Simulation summary

CaCuIrO5 [P-1] | r²SCAN+U | nearest neighbours (Ir–O): 1.85 Å | nearest neighbours (Cu–O): 1.86 Å | nearest neighbours (Ca–O): 2.29 Å
RbGaGeS4 [P2_1] | r²SCAN+rVV10 | nearest neighbours (Ge–S): 2.20 Å | nearest neighbours (Ga–S): 2.22 Å | nearest neighbours (Rb–S): 3.35 Å